First-principles data

Au1 Ta4 (Fmmm, no. 69) (ε_biax = -3% in the (010) plane) was studied in EAM (force field) (remark: doubtful: it relaxed to a cell whose proportions differ from the given one's by over 8%), where its lowest optical phonon frequency at Γ (imaginary shown as negative) equals 21.28 cm⁻¹. Within r2SCAN, Au3 Pt2 (R-3m, no. 166) is found to have a calculated bandgap of 0.00 eV. Ge2 Lu1 O7 Y1 (C2, no. 5) was studied in r²SCAN+D3(BJ) (remark: doubtful: the cells may differ in a second way, such as a distortion that only some of them made, so their differences needn't come from the stated change), where its highest zone-center phonon frequency of the computed cell equals 947.0 cm⁻¹. Au2 Lu1 Mg1 Zn2 (P-3m1, no. 164) was studied in PBEsol, where its ΔH_f equals -0.54 eV atom⁻¹. Within PBEsol, Al2 Pt3 Sc1 (P4/mmm, no. 123) is found to have a mean atomic volume of 15.3 Å³ per atom. Within SevenNet-l3i5 (machine-learned potential), B5 N4 P1 (I-4m2, no. 119) (remark: doubtful: it relaxed to a cell whose proportions differ from the given one's by over 8%) is found to have a ΔH_f of -0.92 eV atom⁻¹. Within PBEsol, Br1 Cs2 Fr1 I2 (Cm, no. 8) is found to have a Debye temperature derived from elastic moduli of 92.48 K. Within PET-MAD-S 1.6+D3(BJ) (machine-learned potential), Cu1 S7 Sn1 Y3 (P63, no. 173) (ε_biax = +1% in the (0001) plane) is found to have a ΔE vs. the undeformed cell of 1.293 meV/atom and a half-trace of the in-plane stress tensor (compression negative) of 0.964 GPa. Ag3 Sb1 (Pmmn, no. 59) (ε_biax = +2.25% in the (010) plane) was studied in r2SCAN (remark: without LO-TO splitting), where its highest-frequency Γ mode without LO–TO splitting equals 142 cm⁻¹. Hf1 N3 Ta1 V1 (P-6, no. 174) was studied in r2SCAN, where its ΔH_f equals -1.27 eV atom⁻¹. Al2 C1 Te1 (I-42d, no. 122) was studied in PBEsol, where its mean atomic volume equals 18.5 Å³ per atom. Within PET-MAD-S 1.6 (machine-learned potential), Ag2 Ga2 La1 Mg1 (P-3m1, no. 164) is found to have a lowest optical phonon frequency at Γ (imaginary shown as negative) of 58.89 cm⁻¹. Within r2SCAN, ordered In0.4Al0.6P (I-4m2, no. 119) (P = 3 GPa) is found to have a lowest optical phonon frequency at Γ (imaginary shown as negative) of 58.02 cm⁻¹. Si1 Ta1 (Cmcm, no. 63) was studied in PBEsol, where its lowest optical phonon frequency at Γ (imaginary shown as negative) equals 137.2 cm⁻¹. Sc2OS2 (Cmc21) was studied in HSE06+D3(BJ), where its lowest optical phonon frequency at Γ (imaginary shown as negative) equals 139.7 cm⁻¹. Al1 Ir2 Si1 Sr2 (P4mm, no. 99) ((001) plane strained biaxially by -4.5%, remaining dimensions unchanged) was studied in PBEsol, where its lowest optical phonon frequency at Γ (imaginary shown as negative) equals 110.3 cm⁻¹.